Calculated properties

- lutetium- and tantalum-codoped HfO2, space group Pbcn (No. 60), cation-site fractions 12.5% Lu and 12.5% Ta, fully relaxed, single Hf24Lu4Ta4O64 SQS: PBEsol (remark: not checked against measurements) pseudocubic lattice parameter, shortest axis 4.909 Å, intermediate pseudocubic lattice parameter 5.210 Å, long-axis lattice parameter of the pseudocubic cell 5.727 Å
- Sc-V co-doped m-ZrO2 (P21/c), 3.12 cat% Sc and 3.12 cat% V, fully relaxed, single Zr30ScVO64 SQS: r2SCAN+rVV10 (remark: not checked against measurements) direction-averaged optical permittivity 4.98
- Σ5 (210)[001] symmetric tilt grain boundary in bcc W: r2SCAN radius of the largest interstitial hole, to the nearest nucleus 2.09 Å
- 4H-SiC (P63mc), C on Si's site next to Si on C's site, 4H polytype, charge 0, Cs symmetry, local vibrational mode: the 2nd highest of 4, mostly of atoms other than the defect's C and Si, in a phonon gap: r2SCAN proportion of the vibrational mode's kinetic energy localised on one carbon atom 1.65 Å from the defect's carbon 0.37, proportion of the vibrational mode's kinetic energy localised on one carbon atom 1.66 Å from the defect's carbon 0.22, proportion of the vibrational mode's kinetic energy localised on one carbon atom 1.67 Å from the defect's carbon 0.04, fraction of the mode's kinetic energy localized on the defect's C atom 0.03